First-principles data

formula & symmetry & case & method & remark & result \\
\hline
Mn3Ge & P63/mmc & - & revTPSS & doubtful & density of states within about 0.2 eV of the Fermi level 0.735 states/eV per atom; spin polarisation near the Fermi level -10.57 % \\
AuClO$_{2}$ & #63 & under 1.5 GPa & DFT (PBE) & - & density of states within about 0.2 eV of the Fermi level 0.553 states/eV per atom \\
Al$_{2}$SSe$_{3}$Tl$_{2}$ & #156 & ε = -2.4% along [1-100], all other strain components zero & PBEsol+D3 & doubtful & electron effective mass 0.37 m_e \\
BaSb$_{2}$Sr$_{2}$ & #36 & - & PBE+D3 & doubtful: it relaxed to a cell whose proportions differ from the given one's by over 8% & computed band gap 0.63 eV \\